We ran B2GP-PLYP-D3(BJ)//ωB97X-D3(BJ) on the unimolecular decomposition of BH2I(g) to BH2(g) and I(g) (remark: not checked against measurements) and found that its bond dissociation energy at 0 K is 3.62 eV.
When gaseous Ru(CO)4(NMe3) (name: tetracarbonyl(trimethylamine)ruthenium) is calculated with binary-encounter-Bethe (BEB) theory on Hartree-Fock orbitals with an ωB97M-V threshold (remark: not checked against measurements; Hartree-Fock's electronic state may differ from DFT's), the total electron-impact ionization cross section at 8 eV is 0.166 Å², the total electron-impact ionization cross section at 10 eV is 0.928 Å², the total electron-impact ionization cross section at 12 eV is 1.73 Å², the total electron-impact ionization cross section at 15 eV is 3.17 Å², the total electron-impact ionization cross section at 20 eV is 7.16 Å² and the total electron-impact ionization cross section at 30 eV is 15.2 Å².
When the removal of one surface atom as PCl3(g) on Cl/InP(110) with 10.9 Cl atoms nm⁻² adsorbed on the originally clean surface (in-plane supercell area: 1.47 nm2) is calculated with RPBE//r2SCAN+rVV10 (remark: not checked against measurements; a rebuilt layer, which a real surface needn't reach; an upper bound), the removal energy (at the easiest site found, with any ligands taken from the surface) is 0.92 eV.
We ran HSE06 (relaxed in HSE06) on N_O in amorphous Ga-Zn oxide (Ga:Zn = 2:1) (O site, d(Ga–O) = 1.84, 1.88 Å and d(Zn–O) = 1.96 Å in the defect-free cell) (remark: a learned potential made the glass; not checked against measurements, and a related check on crystals missed; one site in one model) and found that its transition level below conduction band (+1/0) is 1.56 eV, its transition level below conduction band (0/-1) is 1.78 eV, its transition level above valence band (+1/-1) is 1.16 eV, its transition level above valence band (+1/0) is 1.27 eV and its transition level above valence band (0/-1) is 1.05 eV.
When F⁻ attack on SiH2(OSiH3)–OSiH3 (molecular model of hydrogen silsesquioxane) in water with cleavage of the Si–O bond (with 3 extra explicit water molecules and 1 M etchant, via an associative route) is calculated with LC-ωPBE-D3(BJ)/SMD//B3LYP-D4 (remark: this method missed its lab check; the change with temperature is unreliable; rough, as its top isn't a saddle), the log10 of the Eyring rate per bond in s⁻¹ (80 °C, 1 mol/L of etchant) is -6.2.
We ran HSE06-D3(BJ)//r2SCAN+rVV10 on the reaction OH* + N2H4 → NHNH2* + H2O (surface group's replacement) on a-InGaZnO4 (6.9 OH/nm²) (computational cell spanning 1.16 nm^2) (remark: one patch of a glass that a learned potential made) and found that its lowest unoccupied level of the slab (after the step, with any gaseous product gone, relative to vacuum) is -3.01 eV.
We ran r2SCAN-D4/SMD//B3LYP-D4 on the aqueous cleavage of the Si-O bond of Si(OH)2-O in the ring Si(OH)2O(Si(OH)2O)2 (a cluster model of strained SiO2) by acid hydrolysis with H3O⁺ (with 3 extra explicit water molecules and 1 M etchant, via an associative route) (remark: this method missed its lab check; probably too high, as the hydronium must stay beside the bond) and found that its Gibbs energy barrier at 25 °C (largest rise from the reactants or any minimum reached first) is 86.0 kJ/mol and its log10 of the Eyring rate per bond in s⁻¹ (25 °C, 1 mol/L of etchant) is -2.3.
When chd adsorbed on Ru(0001) precovered with 2.9 tmm per nm² (1.02 nm² cell, chd: 1,3-cyclohexadiene, tmm: trimethylenemethane) is calculated with rev-vdW-DF2, the net Bader charge on the adsorbate is 0.01 e, the work function change on adsorption is -0.04 eV and the highest harmonic wavenumber of the adsorbate is 3085 cm-1.
We ran r2SCAN+rVV10 on monolayer SnTe (SnS type) (under +4% uniaxial strain along the zigzag direction, armchair lattice constant fixed, relaxed from a polar initial structure) (remark: not checked against measurements; another form is lower than the polar one) and found that its lattice constant along the armchair axis is 4.605 Å, its lattice constant along the zigzag axis is 4.681 Å, its thickness between its outer atomic planes is 2.98 Å, its polar displacement of the metals along the armchair axis is 0.277 Å, its in-plane 2D polarization is 230 pC/m and its effective charge of a metal atom over its polar displacement is 5.6 e.
We ran r2SCAN+rVV10 on the reaction Si-C + NH3 → Si-NH2 + H-C of one molecule with one Si-C bond in amorphous SiOCN with 11% H (modelled as Si40O40N18C10H14) (at one 1.89 Å bond picked for a low transition state, with the attacked Si bonded to 2 O, 1 N and 1 C, and the leaving C to 2 H and 2 Si at angles of 101°, 111° and 118° to the bond, with the molecule beside it, before it reacts) (remark: the glass is a bond-switching model) and found that its Bader charge of the attacked Si is 3.09 e, its Bader charge of the leaving C is -1.43 e, its Bader charge of the molecule's N is -1.23 e and its Bader charge of the transferred H is 0.39 e.
When the gas-phase reaction RuF3 + SiH4 → RuHF2 + SiH3F is calculated with PBE0-D3(BJ) (remark: not checked against measurements), the reaction enthalpy at 298 K is -153.9 kJ/mol and the reaction entropy at 298 K and 1 bar is 8 J/(mol K).
When Al(CH3)Cl2* dissociation into AlCl2* and CH3* on Ni(111) is calculated with harmonic transition-state theory on r2SCAN+rVV10//rev-vdW-DF2 (remark: the same calculation in rev-vdW-DF2 missed its lab check on barriers; no saddle, as the path falls straight to the products), the log10 of the backward rate constant in s⁻¹ (300 °C, per site at unit coverages) is 10.4 and the log10 of the reaction probability per collision from the gas (300 °C) is 0.0.